Calculated properties

Task: estimate the LDA result for Se at the Cl position in a sheet of As1 Ca1 Cl1 Zn1 (1 in 8) (remark: doubtful: it includes the strain energy of another functional's geometry).
Answer: substitutional energy 2.71 eV

Q: What does r2SCAN give for the (11-20) Mg1 Pb1 S1 Se1 surface in P-6m2 (4.0 Å film)?
A: The electron affinity is 3.16 eV.

Task: estimate the r2SCAN result for Co2 Cu6 Ni3 Pt5 in P1.
Answer: magnetization M 0.43 Bohr magnetons per atom

Task: estimate the PET-MAD-S 1.6 (machine-learned potential) result for the (001) surface of PbPo in Fm-3m (16.4 Å film).
Answer: E_surf 0.21 J/m^2

Q: What does r2SCAN give for a neutral Ni vacancy in Ni3 Sc2 Si1 in P63/mmc (36-atom cell)?
A: The mean density of states in a window of roughly ±0.4 eV centred on EF is 0.590 states/eV per atom.

Q: What does LDA give for Ni4 Ti1 in I4/m?
A: The V/N is 10.7 A^3/atom.

Q: What does r2SCAN+D3(BJ)-ATM give for Al1 In1 Te3 in Cmc21?
A: The formation enthalpy is -0.45 eV/atom.

Task: estimate the PBEsol+DMFT result for Co at the vanadium position in L10 VRh (1 in 16).
Answer: maximum PM-phase persistent d-shell moment 0.711 μ_B and largest instantaneous d-shell moment m_inst 1.959 μ_B

Task: estimate the vdW-DF2 result for a neutral Sb interstitial in In3AsSb2 in Cm (24-atom cell).
Answer: mean density of states in a window of roughly ±0.4 eV centred on EF 0.393 states/eV per atom

Q: What does SevenNet-l3i5 (machine-learned potential) give for O1 Si1 Ti3 in Cmcm?
A: The formation enthalpy is -1.51 eV/atom.

Q: What does HISS give for a neutral Fe vacancy (site 1 of 2) in tavorite LiFeSO4F in P-1 (32-atom cell) (remark: doubtful)?
A: The calculated width of the largest electronic gap close to EF is 1.789 eV.

Q: What does PBEsol give for a neutral Sr vacancy (8-fold site) in Hf1 O6 Sr4 in R-3c (44-atom cell, from the pure elements)?
A: The energy of formation is 8.20 eV.

Q: What does HSE06 give for the (100) surface of GaAlSb2 in Pmn21 (17.3 Å film)?
A: The calculated Eg is 1.27 eV.

Task: estimate the r2SCAN result for a neutral Ge-on-Sr antisite in Ge2 Mn1 O7 Sr2 in P-421m (48-atom cell, from the pure elements).
Answer: energy of formation 5.56 eV

Task: estimate the BEEF-vdW result for a (11-20) film of HfN (about 8 Å thick, with Mo for the outermost Hf).
Answer: work function φ 4.47 eV

Task: estimate the r2SCAN result for the (101) surface of Nb4NiP in P4/mcc (3.8 Å film).
Answer: nearest-neighbor distance averaged over all atoms 2.498 Å, extent of the slab's atomic coordinates along the surface normal 2.657 Å and minimum atomic pair distance r_min 2.379 Å

Q: What does r2SCAN give for a neutral Ba vacancy in Ba2 Pd4 Sb3 Sn1 in P-4m2 (30-atom cell)?
A: The average outward displacement of the defect's nearest neighbors is -0.022 Å and the maximum atomic displacement in the host lattice is 0.095 Å.

Task: estimate the HISS+SOC result for Pb4 S5 Sn1 in C2/m (remark: doubtful).
Answer: directionally averaged hole effective mass (harmonic mean) 0.076 m_0

Task: estimate the HSE06 result for the (110) Au4 Mg1 Ti1 surface in P4/mmm (7.2 Å film).
Answer: mean density of states in a window of roughly ±0.2 eV centred on EF 0.542 states/eV per atom

Q: What does r2SCAN give for La8Sb5S3 in R-3m?
A: The density ρ is 5.965 g/cm^3, the nearest-neighbor distance averaged over all atoms is 3.125 Å, the lattice parameter a is 8.953 Å, the unit cell dimension c is 21.85 Å and the mean Sb–neighbor distance (6 nearest neighbors) is 3.206 Å.

Q: What does HSE06 give for the (010) Ge1 Ni1 V1 surface in P21/m (10.1 Å film) (remark: doubtful: it includes the strain energy of another functional's geometry)?
A: The E_surf is 2.25 J/m^2.

Q: What does HSE06 give for Cu2 Pd1 Ti2 Zn2 in R-3m?
A: The mean density of states in a window of roughly ±0.2 eV centred on EF is 0.293 states/eV per atom, the spin polarisation of the electronic states near the Fermi level is -9.38 % and the maximum spin magnetic moment on a single atom is 0.519 μ_B.

Q: What does r2SCAN give for the (100) Al1 Ga1 Hf1 surface in P4/nmm (9.6 Å film)?
A: The work function φ is 4.24 eV.

Task: estimate the TASK result for a two-dimensional structure of H1 Te2 V1 in R3m (2 layers).
Answer: calculated Eg 1.10 eV